rhombohedral LaAg3AuIn in R3m
functional: LDA
remark: doubtful: it includes the strain energy of another functional's geometry
energy of mixing ΔE_mix (reference states: LaAg4In and LaAu4In, both in space group F-43m): -20.66 meV atom⁻¹

orthorhombic LaAg2Au2In in Imm2
functional: r2SCAN+D3(BJ)
remark: doubtful: it includes the strain energy of another functional's geometry
energy of mixing ΔE_mix (reference states: LaAg4In and LaAu4In, both in space group F-43m): -33.22 meV atom⁻¹